First-principles data

amorphous In-Ga-Zn oxide (In:Ga:Zn = 1:2:1), O atom (bonded to 2 In, 1 Ga and 1 Zn; 3.85 Å from the defect) at interstitial H (charge -1; as a hydroxyl; nearest metals Ga at 2.4 Å, In at 2.5 Å, Ga at 2.8 Å, Ga at 2.9 Å and In at 3.0 Å) by HSE06 on r2SCAN geometries (remark: such values missed their lab check; a learned potential made the glass; it may ionize in a larger cell; metals trap two of the electrons, and in HSE06 such forms are almost never as stable as charge +1; includes a lasting rearrangement of the glass) → oxygen-17 quadrupolar coupling C_Q -2.03 MHz
OH-terminated amorphous SiO₂ (4.1 OH nm⁻²), reaction O-H* + AlMe3 → O-AlMe2* + CH4 (AlMe3 = trimethylaluminium), 1.45 nm² of surface per supercell by r2SCAN+rVV10 (remark: one patch of a glass that a learned potential made; the slab has a lower form) → d_TS(H–C) of the bond formed in the reaction 1.46 Å, d_TS(Al–O) of the bond formed in the reaction 2.98 Å, d_TS(O–H) of the bond cleaved in the reaction 1.19 Å, d_TS(Al–C) of the bond cleaved in the reaction 2.09 Å, lower limit on the imaginary-mode wavenumber at the TS 798 1/cm, zero-point correction to the TS energy referenced to the separated reactants -0.04 eV